Calculated properties

We ran r2SCAN on the (1 1 -3) face of Pt5 Si4 [P21/m] and found that its surface energy γ is 1.46 J m⁻².

When KNaCa3Co8Ge8 [I4mm] is calculated with r2SCAN+rVV10, the ΔHf is -0.30 eV/atom.

We ran LDA on Ge2 Rh3 Sc1 [Imma] and found that its magnetic moment is 0.00 μB/atom.

We ran r2SCAN on C8 Cu1 Hf10 S4 [P2/m] and found that its modulus of elasticity in shear is 102 GPa and its Young's modulus (Y) is 253 GPa.

When Ba2 Pd7 S2 Sb8 Sc8 [P-4m2] is calculated with r2SCAN, the surface energy of the most stable facet and termination is 0.27 J m⁻².

When Mo2 Nb1 O8 [Cm] is calculated with r2SCAN+rVV10, the volume per atom is 13.7 Å³ per atom.

When As3 Sb1 [Cm] is calculated with r2SCAN+rVV10, the modulus of elasticity in shear is 17 GPa and the Young's modulus (Y) is 43 GPa.

We ran r2SCAN on Li12 Mg1 Na3 O48 Si1 V15 [P1] (without spin polarization) and found that its mass density is 2.98 g/cm³ and its E_coh per atom is 5.47 eV/atom.

We ran r2SCAN on As1 Ge1 [C2/c] and found that its volume per atom is 26.2 Å³ per atom.

We ran r2SCAN on Co3 Si1 [Cmcm] and found that its calculated band gap is 0.00 eV. As measured, Co3 Si1 (phase not stated) has a band gap of 0 eV (metallic, no gap).

When La3ZnAlO7 [P63] is calculated with r2SCAN, the K0 is 124 GPa.

We ran r2SCAN on the (0 0 1) face of S1 Zr1 [P4/nmm] and found that its surface energy γ is 0.35 J m⁻².